Simulation summary

| Crystal | System | Theory | Remark | log10(equilibrium coverage) of the molecularly adsorbed species at 250 °C, as a fraction of sites and with reactions neglected |
|---|---|---|---|---|
| methylated a-SiO2 (SiOCH model) with 2.8 Si-CH3 and 1.4 OH per nm² | benzotriazole adsorbed, 1.45 nm² cell, gas at 10 Pa | transition-state theory on r2SCAN+rVV10 | not checked against measurements; one patch of a glass that a learned potential made; the slab may have a lower form | -5.2 |